DFT results

| compound | system | method | remark | peak cross-section of the O K-edge absorption (1st of 3 peaks) [Mb] | peak cross-section of the O K-edge absorption (2nd of 3 peaks) [Mb] | peak cross-section of the O K-edge absorption (3rd of 3 peaks) [Mb] |
|---|---|---|---|---|---|---|
| amorphous In-Ga-Zn oxide (In:Ga:Zn = 1:2:1) | O atom (of a hydroxyl; neighbours In at 2.17 Å (which has 5 O), In at 2.26 Å (6 O), Zn at 2.26 Å (5 O); H at 0.971 Å; 0.97 Å from the defect) at interstitial H (charge +1; as a hydroxyl; nearest metals In at 2.6 Å, Zn at 2.7 Å, In at 2.8 Å, Zn at 2.9 Å and In at 3.0 Å), 1 eV broadening, energy scale calibrated to ZnO's measured peak | r2SCAN with a full core hole | not checked against measurements; a learned potential made the glass | 1.35 | 0.60 | 0.50 |